Relaxed structures from a DFT study of a vacancy of Cd next to interstitial H in CdTe (F-43m)

They can include metastable forms and reference structures, such as a clean host or a free molecule. Learned potentials proposed many of the starting structures, and made any amorphous part.

A periodic cell (Cd127HTe128, charge +1), relaxed in r2SCAN:
256
Lattice="-13.1149 13.1149 13.1149 13.1149 -13.1149 13.1149 13.1149 13.1149 -13.1149" pbc="T T T"
Cd 13.119 9.837 -9.837
Cd 9.833 13.112 -9.834
Te 11.475 11.472 -8.197
Cd 13.117 6.557 -6.557
Cd 9.834 9.83 -6.558
Cd 6.558 13.115 -6.559
Te 14.756 4.92 -4.916
Te 4.923 8.2 -4.92
Te 11.477 8.196 -4.918
Te 8.2 11.476 -4.92
Te 4.92 14.753 -4.918
Cd 13.116 3.287 -3.27
Cd 3.285 6.557 -3.286
Cd 9.841 6.556 -3.277
Cd 16.392 6.56 -3.272
Cd 6.564 9.839 -3.277
Cd 13.116 9.838 -3.274
Cd 3.285 13.113 -3.277
Cd 9.842 13.112 -3.277
Cd 6.559 16.395 -3.283
Te 14.755 1.641 -1.637
Te 21.305 1.637 -1.633
Te 4.92 4.916 -1.641
Te 11.482 4.931 -1.626
Te 18.035 4.918 -1.639
Te 1.643 8.192 -1.643
Te 8.202 8.197 -1.637
Te 14.756 8.203 -1.632
Te 4.928 11.476 -1.632
Te 11.48 11.477 -1.633
Te 8.202 14.755 -1.638
Te 4.918 18.035 -1.645
Cd 13.117 0 0
Cd 19.66 -0.003 0.012
Cd 3.285 3.271 0
Cd 9.84 3.28 -0.001
Cd 16.392 3.285 0.003
Cd 0.002 6.569 0.012
Cd 6.56 6.559 0.001
Cd 13.117 6.581 0.023
Cd 3.281 9.834 -0.002
Cd 9.843 9.835 0.01
Cd 0 13.113 0
Cd 6.572 13.117 0.01
Cd 3.274 16.396 -0.008
Te -1.637 1.636 1.643
Te 4.923 1.637 1.643
Te 11.476 1.639 1.639
Te 18.028 1.643 1.645
Te 1.643 4.914 1.635
Te 8.202 4.92 1.64
Te 14.756 4.924 1.646
Te -1.643 8.202 1.645
Te 4.922 8.198 1.641
Te 1.641 11.473 1.638
Te -1.638 14.754 1.638
Te 4.913 14.752 1.633
Te 1.638 18.041 1.628
Te -1.638 21.306 1.643
Te 11.491 8.227 1.671
Te 8.217 11.479 1.654
Cd 13.119 -3.28 3.28
Cd 3.278 -0.004 3.278
Cd 9.834 -0.002 3.272
Cd 16.391 0 3.282
Cd 0.003 3.281 3.281
Cd 6.564 3.28 3.282
Cd 13.116 3.283 3.281
Cd 19.67 3.284 3.28
Cd 3.281 6.555 3.277
Cd 9.843 6.567 3.278
Cd 16.381 6.58 3.292
Cd 0 9.839 3.282
Cd 6.568 9.837 3.28
Cd 9.933 13.021 3.332
Cd -3.282 13.114 3.28
Cd 3.279 13.111 3.28
Cd 0.001 16.397 3.272
Cd 6.556 16.386 3.272
Cd -3.28 19.665 3.283
Cd 3.279 19.671 3.275
Cd 13.042 9.93 3.374
Te 4.92 -1.642 4.917
Te 11.474 -1.64 4.915
Te 18.035 -1.641 4.916
Te 1.643 1.639 4.917
Te 8.2 1.637 4.919
Te 14.751 1.638 4.921
Te 21.31 1.641 4.916
Te -1.64 4.919 4.917
Te 4.928 4.924 4.919
Te 11.48 4.924 4.92
Te 18.028 4.924 4.917
Te 1.641 8.195 4.916
Te 8.216 8.211 4.922
Te 14.753 8.228 4.92
Te -1.638 11.478 4.921
Te 4.924 11.476 4.919
Te 8.203 14.717 4.88
Te -4.922 14.75 4.92
Te 1.64 14.755 4.914
Te -1.637 18.03 4.919
Te 4.922 18.03 4.914
Te 1.642 21.31 4.917
Te 11.629 11.637 5.081
Cd 9.933 9.889 6.463
Cd 13.108 -6.564 6.565
Cd 6.545 -6.545 6.555
Cd 3.276 -3.276 6.558
Cd 9.833 -3.277 6.555
Cd 16.393 -3.28 6.554
Cd -0.003 0.003 6.557
Cd 6.558 -0.002 6.558
Cd 13.111 -0.001 6.561
Cd -3.286 3.286 6.555
Cd 3.285 3.28 6.556
Cd 9.842 3.28 6.555
Cd 16.393 3.282 6.557
Cd 0 6.557 6.556
Cd 6.572 6.567 6.56
Cd 13.12 6.585 6.551
Cd -3.282 9.837 6.557
Cd 3.279 9.836 6.554
Cd 0.001 13.118 6.561
Cd 6.562 13.122 6.565
Cd -3.28 16.388 6.556
Cd 3.275 16.397 6.555
Te 8.19 -8.19 8.194
Te 4.913 -4.913 8.201
Te 11.478 -4.915 8.194
Te 1.637 -1.636 8.196
Te 8.195 -1.641 8.199
Te 14.758 -1.64 8.197
Te -1.644 1.644 8.194
Te 4.919 1.639 8.196
Te 11.471 1.636 8.201
Te -4.93 4.93 8.191
Te 1.639 4.914 8.195
Te 8.202 4.918 8.198
Te 14.752 4.923 8.192
Te -1.638 8.195 8.197
Te 4.914 8.19 8.196
Te 11.479 8.215 8.191
Te 8.202 11.437 8.16
Te -4.922 11.477 8.193
Te 1.64 11.472 8.198
Te -1.636 14.759 8.202
Te 4.913 14.752 8.195
Te -4.918 18.028 8.198
Cd 13.205 9.889 9.734
Cd 9.839 -6.549 9.832
Cd 6.555 -3.277 9.842
Cd 13.118 -3.277 9.839
Cd 3.278 -0.001 9.84
Cd 9.829 -0.002 9.844
Cd 0.002 3.272 9.838
Cd 6.559 3.274 9.838
Cd 13.116 3.28 9.83
Cd 3.274 6.549 9.839
Cd -3.28 6.555 9.833
Cd 9.844 6.568 9.827
Cd 16.394 6.567 9.828
Cd -6.567 9.836 9.828
Cd 0.002 9.829 9.84
Cd 6.556 9.829 9.829
Cd -3.28 13.113 9.831
Cd 3.275 13.112 9.84
Cd -6.567 16.386 9.829
Cd 6.548 16.39 9.833
Cd 13.232 -9.763 9.909
Cd 9.762 12.996 9.909
Te 11.477 -8.19 11.482
Te 8.197 -4.921 11.475
Te 4.913 -1.641 11.482
Te 11.474 -1.641 11.477
Te 1.637 1.635 11.481
Te 8.185 1.633 11.488
Te 14.754 1.637 11.472
Te -1.641 4.912 11.477
Te 4.918 4.912 11.479
Te 11.474 4.919 11.47
Te -4.92 8.197 11.47
Te 1.638 8.185 11.484
Te 8.198 8.195 11.474
Te 14.75 8.213 11.452
Te 11.512 11.437 11.468
Te -8.212 11.48 11.454
Te -1.637 11.476 11.473
Te 4.922 11.471 11.473
Te -11.438 14.717 11.468
Te -4.918 14.755 11.471
Cd 13.108 -13.108 13.108
Cd 9.84 -9.84 13.124
Cd 6.555 -6.554 13.118
Cd 3.266 -3.265 13.138
Cd 9.831 -3.277 13.117
Cd 0.006 -0.006 13.143
Cd 6.535 -0.002 13.138
Cd -3.271 3.27 13.127
Cd 3.279 3.271 13.125
Cd 9.835 3.275 13.113
Cd -0.003 6.541 13.126
Cd -6.56 6.559 13.111
Cd 6.556 6.554 13.117
Cd 13.112 6.569 13.099
Cd -9.839 9.838 13.102
Cd -3.281 9.84 13.108
Cd 3.279 9.832 13.114
Cd 9.843 9.829 13.114
Cd -6.568 13.117 13.099
Te -8.199 8.199 14.749
Te -1.638 8.2 14.749
Te -11.477 11.476 14.747
Te -4.926 11.477 14.744
Te 8.2 11.471 14.75
Te 8.197 -8.197 14.752
Te 4.918 -4.917 14.756
Te 1.638 -1.638 14.786
Te 8.192 -1.641 14.76
Te -1.635 1.633 14.774
Te 4.888 1.624 14.785
Te -4.917 4.916 14.753
Te 1.635 4.895 14.771
Te 8.195 4.913 14.755
Te 4.917 8.191 14.757
Te 1.642 11.474 14.753
Cd 9.831 -6.556 16.395
Cd 6.537 -3.266 16.407
Cd 0.09 3.177 16.448
Cd 6.548 3.271 16.393
Cd 3.277 6.545 16.396
Cd -3.272 6.557 16.387
Cd -6.556 9.835 16.391
Cd 6.559 9.833 16.393
Cd 3.185 0.071 16.488
Te 8.192 -4.913 18.032
Te 4.889 -1.638 18.035
Te -1.603 4.911 17.995
Te 4.903 4.896 18.038
Te -4.915 8.192 18.029
Te 1.638 8.19 18.034
Te 8.19 8.186 18.034
Te 1.479 1.484 18.196
Cd 3.226 3.177 19.581
Cd -3.352 3.351 19.553
Cd 6.535 -6.535 19.671
Cd 3.186 -3.185 19.742
Cd 6.531 -0.006 19.667
Cd 6.547 6.541 19.675
H -0.835 0.837 20.509
Te 1.48 -1.478 21.156
Te 4.888 -4.888 21.297
Te 4.902 1.635 21.307
Te 1.677 4.91 21.275
Te -1.799 1.797 21.469
Cd 3.227 -0.091 22.849

A periodic cell (Cd127HTe128, charge +1), relaxed in HSE06:
256
Lattice="-13.1276 13.1276 13.1276 13.1276 -13.1276 13.1276 13.1276 13.1276 -13.1276" pbc="T T T"
Cd 13.115 9.844 -9.84
Cd 9.846 13.129 -9.843
Te 14.775 8.219 -8.212
Te 11.476 11.483 -8.204
Cd 13.142 6.578 -6.561
Cd 19.649 6.588 -6.564
Cd 9.835 9.832 -6.565
Cd 6.576 13.127 -6.564
Cd 13.116 13.13 -6.563
Te 14.772 4.938 -4.915
Te 21.29 4.944 -4.916
Te 8.272 4.966 -4.931
Te 4.931 8.194 -4.933
Te 11.512 8.23 -4.925
Te 8.21 11.482 -4.922
Te 11.472 14.771 -4.925
Cd 13.137 3.298 -3.266
Cd 19.65 3.284 -3.279
Cd 3.303 6.546 -3.298
Cd 9.891 6.6 -3.269
Cd 16.397 6.585 -3.265
Cd 6.571 9.838 -3.284
Cd 13.135 9.864 -3.264
Cd 9.855 13.117 -3.277
Cd 6.554 16.423 -3.302
Cd 6.725 3.378 -3.185
Te 4.92 11.478 -1.654
Te 8.175 14.757 -1.668
Te 4.917 18.076 -1.664
Te 8.272 1.633 -1.598
Te 14.772 1.649 -1.626
Te 21.29 1.647 -1.62
Te 4.944 4.932 -1.631
Te 11.506 4.942 -1.621
Te 18.035 4.929 -1.634
Te 8.214 8.21 -1.638
Te 14.771 8.23 -1.615
Te 11.494 11.495 -1.617
Te 1.661 21.329 -1.642
Cd 0.054 0.028 0.008
Cd 13.142 0.002 0.015
Cd 19.649 -0.001 0.025
Cd 3.303 3.266 -0.017
Cd 9.891 3.294 0.037
Cd 16.396 3.299 0.022
Cd 22.972 3.273 0.005
Cd 0.012 6.565 0.001
Cd 6.578 6.578 0.014
Cd 13.131 6.593 0.029
Cd 19.693 6.557 -0.007
Cd 3.28 9.833 -0.019
Cd 9.845 9.844 0.015
Cd 0.016 13.124 -0.015
Cd 6.551 13.12 -0.003
Cd 3.28 16.418 -0.031
Cd 9.8 16.387 -0.034
Cd -0.002 19.67 0.013
Te 1.64 -1.638 1.649
Te 4.931 1.631 1.63
Te 24.622 1.63 1.626
Te 1.647 4.899 1.618
Te 8.214 4.925 1.646
Te -1.632 8.197 1.633
Te 4.91 8.199 1.636
Te 1.645 11.477 1.624
Te 8.189 11.483 1.639
Te 11.407 14.682 1.611
Te -1.615 14.776 1.619
Te 4.903 14.771 1.618
Te 8.198 18.05 1.634
Te 1.654 18.053 1.633
Te 14.775 -1.648 1.655
Te 21.306 -1.635 1.66
Te 11.512 1.638 1.667
Te 18.034 1.654 1.662
Te 14.771 4.948 1.666
Te 11.491 8.232 1.668
Cd 6.554 -3.266 3.264
Cd 13.115 -3.277 3.281
Cd 19.681 -3.3 3.298
Cd 3.294 0.007 3.287
Cd 9.835 -0.001 3.269
Cd 16.404 0 3.3
Cd 0.013 3.269 3.274
Cd 6.571 3.279 3.275
Cd 13.135 3.299 3.3
Cd 19.687 3.297 3.291
Cd -3.248 6.531 3.275
Cd 3.28 6.544 3.269
Cd 9.845 6.579 3.28
Cd 16.397 6.607 3.308
Cd 0.014 9.837 3.273
Cd 6.551 9.836 3.273
Cd -3.236 13.123 3.263
Cd 3.275 13.122 3.27
Cd 0.011 16.411 3.276
Cd 6.531 16.414 3.257
Cd -3.281 19.685 3.284
Cd 3.282 19.713 3.268
Cd 13.003 9.94 3.376
Cd 9.863 12.976 3.379
Te 8.178 -4.904 4.929
Te 14.768 -4.915 4.926
Te 4.927 -1.636 4.923
Te 11.476 -1.641 4.92
Te 18.055 -1.641 4.928
Te 1.641 1.631 4.922
Te 8.21 1.641 4.918
Te 14.764 1.642 4.934
Te 21.332 1.648 4.918
Te -1.621 4.899 4.924
Te 4.92 4.91 4.915
Te 11.494 4.947 4.932
Te 18.045 4.946 4.927
Te -4.869 8.167 4.93
Te 1.645 8.188 4.913
Te 8.189 8.202 4.919
Te 14.77 8.283 4.93
Te -1.616 11.482 4.918
Te 4.907 11.478 4.915
Te 8.154 14.73 4.877
Te -4.852 14.79 4.897
Te 1.646 14.77 4.917
Te -1.613 18.067 4.914
Te 4.912 18.061 4.912
Te 11.6 11.65 5.087
Cd 9.863 9.943 6.412
Cd 13.186 6.575 6.542
Cd 9.679 16.443 6.473
Cd 13.182 -6.556 6.592
Cd 3.276 -3.265 6.564
Cd 9.846 -3.279 6.566
Cd 16.421 -3.277 6.571
Cd 6.576 0 6.563
Cd 13.116 0.001 6.567
Cd -3.296 3.294 6.566
Cd 3.287 3.27 6.561
Cd 9.855 3.287 6.553
Cd 16.42 3.28 6.554
Cd 0.016 6.548 6.561
Cd 6.551 6.561 6.557
Cd -3.236 9.826 6.56
Cd 3.275 9.834 6.559
Cd -6.421 13.122 6.558
Cd 0.013 13.129 6.565
Cd 6.517 13.132 6.568
Cd -3.236 16.423 6.565
Cd 3.268 16.424 6.559
H 12.157 13.943 7.379
Te 11.407 8.175 8.118
Te 4.907 -4.901 8.218
Te 11.494 -4.938 8.194
Te 1.636 -1.63 8.206
Te 8.205 -1.645 8.212
Te 14.769 -1.642 8.195
Te 4.926 1.631 8.204
Te 11.472 1.639 8.208
Te 18.053 1.64 8.195
Te -4.942 4.95 8.195
Te 1.644 4.902 8.208
Te 8.175 4.896 8.194
Te 14.766 4.913 8.198
Te -1.615 8.183 8.212
Te 4.903 8.182 8.207
Te 8.154 11.44 8.166
Te -4.852 11.461 8.226
Te 1.646 11.48 8.206
Te -1.614 14.776 8.212
Te 4.895 14.772 8.209
Te -7.926 14.823 8.259
Te 11.275 14.939 8.375
Cd 9.844 -6.559 9.837
Cd 13.141 -3.29 9.833
Cd 3.292 -0.01 9.844
Cd 16.414 -0.003 9.834
Cd -0.013 3.278 9.841
Cd 13.114 3.278 9.842
Cd 9.801 6.53 9.823
Cd -3.281 6.56 9.843
Cd 16.421 6.565 9.784
Cd 0.011 9.839 9.847
Cd -6.555 9.851 9.831
Cd 13.233 -9.774 9.918
Cd 6.559 -3.273 9.861
Cd 9.831 0.002 9.858
Cd 6.554 3.262 9.86
Cd 3.279 6.533 9.855
Cd 6.531 9.821 9.85
Cd 9.679 13.036 9.88
Cd -3.236 13.128 9.86
Cd 3.268 13.123 9.86
Cd 12.709 9.471 10.163
Te -8.245 11.513 11.408
Te -11.428 14.725 11.434
Te 11.482 -8.206 11.486
Te 8.209 -4.928 11.482
Te 14.775 -4.946 11.463
Te 4.917 -1.637 11.51
Te 11.507 -1.64 11.463
Te 1.638 1.634 11.477
Te 8.186 1.631 11.514
Te 14.772 1.644 11.466
Te -1.65 4.911 11.497
Te 4.917 4.9 11.512
Te 11.478 4.933 11.476
Te -4.923 8.21 11.476
Te 1.654 8.197 11.49
Te 8.198 8.198 11.486
Te -1.613 11.477 11.503
Te 4.912 11.475 11.498
Te 11.446 11.53 11.52
Cd 9.88 -3.289 13.095
Cd 0.058 -0.022 13.139
Cd 3.293 3.22 13.129
Cd 9.847 3.279 13.124
Cd 6.565 6.55 13.137
Cd -6.562 6.573 13.114
Cd -0.002 6.577 13.106
Cd -3.281 9.848 13.121
Cd 3.282 9.832 13.15
Cd -9.836 9.901 13.12
Cd -6.581 13.125 13.086
Cd 3.27 -3.256 13.171
Cd 6.533 0.003 13.173
Cd 9.798 9.842 13.165
Te 8.259 -1.634 14.731
Te -8.211 8.224 14.739
Te -4.936 11.491 14.743
Te 8.209 -8.21 14.764
Te 4.934 -4.929 14.762
Te 1.643 -1.634 14.847
Te 1.661 4.921 14.765
Te 8.205 4.912 14.774
Te -1.645 8.196 14.77
Te 4.916 8.175 14.788
Te 11.482 8.206 14.76
Te 4.868 1.608 14.855
Cd -0.419 3.6 16.035
Cd 6.697 -3.365 16.326
Cd 6.573 3.267 16.415
Cd -3.33 6.601 16.406
Cd 3.292 6.556 16.465
Cd 3.343 -0.114 16.554
Te 5.162 -1.687 18.005
Te 4.883 4.844 18.077
Te -1.681 4.956 18.094
Te 8.192 8.179 18.055
Te 1.75 0.992 18.72
Cd 3.343 -3.138 19.578
Cd 6.534 -6.519 19.694
Cd 6.546 6.522 19.689
Cd 3.395 3.105 19.777
Te 1.751 -0.972 20.684
Te 4.868 -4.837 21.3
Te 1.7 4.87 21.289
Cd 3.395 0.086 22.797

A periodic cell (Cd127HTe128, charge -1), relaxed in HSE06:
256
Lattice="-13.1276 13.1276 13.1276 13.1276 -13.1276 13.1276 13.1276 13.1276 -13.1276" pbc="T T T"
Cd 13.125 9.844 -9.844
Te 8.201 8.203 -8.203
Te 14.77 8.203 -8.205
Te 11.485 11.488 -8.205
Te 8.203 14.769 -8.206
Cd 13.127 6.563 -6.561
Cd 9.842 9.845 -6.563
Cd 6.563 13.125 -6.563
Te 8.207 4.928 -4.925
Te 14.771 4.923 -4.924
Te 11.488 8.208 -4.922
Te 8.204 11.487 -4.919
Te 4.923 14.769 -4.921
Cd 13.128 3.284 -3.282
Cd 19.704 3.288 -3.286
Cd 9.845 6.567 -3.28
Cd 16.41 6.568 -3.279
Cd 6.558 9.843 -3.281
Cd 13.123 9.852 -3.271
Cd 3.285 13.122 -3.277
Cd 9.847 13.125 -3.27
Cd 6.568 16.404 -3.273
Te 8.199 1.644 -1.646
Te 4.918 4.924 -1.644
Te 11.488 4.926 -1.639
Te 18.051 4.923 -1.643
Te 1.643 8.202 -1.645
Te 8.202 8.206 -1.641
Te 14.771 8.209 -1.639
Te 4.931 11.492 -1.632
Te 11.487 11.49 -1.631
Te 1.642 14.769 -1.64
Te 8.21 14.771 -1.632
Te 4.921 18.054 -1.641
Te 1.636 21.33 -1.638
Cd 6.571 0.002 0.009
Cd 13.129 -0.001 0
Cd 3.268 3.285 -0.009
Cd 9.842 3.284 -0.003
Cd 16.411 3.281 -0.004
Cd 6.559 6.562 -0.004
Cd 13.125 6.577 0.006
Cd 3.282 9.843 -0.005
Cd 9.838 9.85 0.012
Cd 0 13.125 0.001
Cd 6.585 13.121 0.022
Cd 3.289 16.404 0.005
Cd -0.003 19.683 0.009
Te 1.637 -1.638 1.643
Te 8.207 -1.645 1.644
Te 21.327 -1.64 1.644
Te 4.917 1.644 1.637
Te 11.485 1.642 1.64
Te 18.051 1.638 1.638
Te 1.638 4.927 1.645
Te 8.203 4.923 1.64
Te 14.766 4.919 1.636
Te -1.64 8.203 1.638
Te 4.923 8.206 1.64
Te 11.488 8.213 1.643
Te 1.643 11.487 1.641
Te 4.931 14.771 1.647
Te 1.644 18.047 1.645
Te 8.23 11.5 1.666
Cd 19.687 -3.284 3.282
Cd 3.283 0.002 3.283
Cd 9.849 -0.001 3.286
Cd 16.409 -0.001 3.279
Cd 22.975 0.004 3.275
Cd -0.006 3.279 3.275
Cd 6.561 3.284 3.28
Cd 13.122 3.288 3.284
Cd 19.688 3.284 3.279
Cd 3.283 6.567 3.282
Cd 9.841 6.581 3.277
Cd 16.396 6.572 3.278
Cd 0 9.845 3.279
Cd 6.576 9.85 3.275
Cd 13.003 9.953 3.331
Cd 3.293 13.125 3.285
Cd 0 16.406 3.286
Cd 6.598 16.385 3.306
Cd 3.29 19.686 3.288
Cd 9.945 13.042 3.381
Te 4.924 -1.643 4.922
Te 11.488 -1.645 4.924
Te 18.046 -1.642 4.925
Te 1.639 1.642 4.923
Te 8.203 1.642 4.922
Te 14.766 1.641 4.921
Te -1.643 4.923 4.922
Te 4.924 4.926 4.925
Te 11.487 4.933 4.923
Te 18.045 4.927 4.919
Te 1.641 8.208 4.925
Te 8.207 8.213 4.924
Te 14.729 8.214 4.88
Te -1.642 11.488 4.921
Te 4.933 11.49 4.924
Te 1.644 14.767 4.924
Te 8.243 14.762 4.929
Te 4.932 18.044 4.92
Te -1.643 18.051 4.922
Te 11.645 11.627 5.081
Cd 9.895 9.953 6.438
Cd 3.286 -3.287 6.569
Cd 9.848 -3.294 6.566
Cd 16.402 -3.293 6.559
Cd 0.001 -0.002 6.568
Cd 6.564 -0.001 6.566
Cd 13.129 -0.004 6.566
Cd -3.279 3.277 6.565
Cd 3.282 3.285 6.565
Cd 9.848 3.289 6.559
Cd 16.411 3.281 6.561
Cd -6.556 6.555 6.561
Cd 0.001 6.563 6.564
Cd 6.57 6.577 6.561
Cd 13.133 6.583 6.569
Cd -3.282 9.844 6.561
Cd 3.292 9.852 6.559
Cd 0.002 13.126 6.566
Cd 6.603 13.131 6.56
Cd -3.29 16.407 6.559
Cd 3.293 16.407 6.567
Te 4.932 -4.932 8.2
Te 11.488 -4.934 8.201
Te 18.044 -4.926 8.208
Te 1.643 -1.644 8.207
Te 8.204 -1.644 8.204
Te 14.77 -1.644 8.207
Te -1.64 1.639 8.208
Te 4.919 1.639 8.206
Te 11.485 1.641 8.203
Te -4.92 4.919 8.208
Te 1.639 4.923 8.208
Te 8.2 4.92 8.203
Te 14.765 4.921 8.201
Te -1.643 8.203 8.207
Te 4.925 8.21 8.207
Te 11.445 8.215 8.165
Te -4.922 11.49 8.201
Te 1.642 11.484 8.207
Te 8.23 11.491 8.2
Te -1.642 14.77 8.203
Te 4.933 14.767 8.201
Cd 9.895 13.252 9.738
Cd 9.838 -6.577 9.841
Cd 16.387 -6.587 9.824
Cd 6.558 -3.283 9.848
Cd 13.122 -3.294 9.84
Cd 9.842 -0.001 9.846
Cd 6.56 3.282 9.847
Cd 13.125 3.281 9.847
Cd 3.284 6.569 9.846
Cd 9.842 6.574 9.832
Cd 16.404 6.558 9.841
Cd 0.004 9.841 9.85
Cd -6.559 9.85 9.84
Cd 6.586 9.868 9.823
Cd -3.282 13.13 9.848
Cd 3.292 13.132 9.839
Cd -6.574 16.413 9.832
Cd 3.275 0.004 9.857
Cd 0.002 3.279 9.857
Cd -3.278 6.558 9.854
Cd 13.003 9.782 9.909
Cd -9.783 13.253 9.909
Te 14.729 -11.446 11.477
Te 11.488 -8.209 11.478
Te 8.203 -4.924 11.485
Te 4.918 -1.644 11.489
Te 11.488 -1.642 11.484
Te 1.637 1.64 11.497
Te 8.201 1.639 11.488
Te -1.644 4.917 11.496
Te 4.921 4.924 11.487
Te 11.483 4.928 11.481
Te -4.927 8.205 11.486
Te 1.635 8.196 11.495
Te 8.203 8.209 11.482
Te -8.203 11.491 11.489
Te -1.643 11.484 11.488
Te 4.925 11.483 11.481
Te 11.445 11.526 11.477
Te 1.641 14.766 11.483
Te 8.207 14.766 11.478
Cd 9.841 -9.842 13.11
Cd 6.56 -6.561 13.129
Cd 13.124 -6.571 13.115
Cd 9.845 -3.284 13.124
Cd 6.55 0.002 13.133
Cd 3.277 3.289 13.14
Cd 9.843 3.285 13.124
Cd 0.005 6.542 13.149
Cd -6.556 6.555 13.136
Cd 6.565 6.568 13.123
Cd -3.277 9.837 13.133
Cd 3.284 9.845 13.122
Cd -9.851 9.851 13.134
Cd 9.842 9.859 13.118
Cd 6.57 13.129 13.114
Cd 3.26 -3.26 13.15
Cd -0.004 0.003 13.167
Cd -3.259 3.258 13.162
Te 11.486 -11.488 14.758
Te 8.203 -8.205 14.768
Te 4.919 -4.92 14.767
Te 1.636 -1.636 14.794
Te 8.207 -1.639 14.763
Te -1.635 1.635 14.806
Te 4.914 1.639 14.771
Te 11.485 1.642 14.767
Te -4.919 4.918 14.773
Te 1.627 4.897 14.793
Te 8.204 4.924 14.767
Te -8.206 8.205 14.766
Te -1.644 8.195 14.774
Te 4.92 8.204 14.767
Te 11.483 8.21 14.764
Te 1.639 11.483 14.768
Cd 9.842 -6.562 16.407
Cd 6.554 -3.269 16.406
Cd 9.838 0.005 16.411
Cd 6.546 3.286 16.405
Cd -3.259 6.528 16.433
Cd 3.277 6.551 16.402
Cd 9.843 6.566 16.407
Cd -6.559 9.837 16.415
Cd 0.002 9.834 16.412
Cd 3.174 0.125 16.458
Cd 0.085 3.182 16.508
Te 8.199 -4.918 18.047
Te 4.913 -1.601 18.008
Te -4.917 8.195 18.048
Te 8.194 1.641 18.05
Te -1.635 4.884 18.056
Te 4.914 4.92 18.052
Te 1.637 8.194 18.052
Te 1.5 1.482 18.208
Cd 3.345 -3.346 19.565
Cd 3.174 3.233 19.566
Cd 6.544 -0.005 19.696
Cd -6.542 6.541 19.698
Cd -0.004 6.524 19.688
Cd 6.55 6.557 19.689
Cd -3.183 3.182 19.777
H 0.835 -0.836 20.525
Te -1.483 1.482 21.192
Te 4.925 -4.926 21.327
Te 4.912 1.683 21.293
Te -4.898 4.897 21.319
Te 1.636 4.897 21.328
Te 1.795 -1.795 21.485
Cd -0.125 3.232 22.865
Cd 0.005 -0.006 26.237
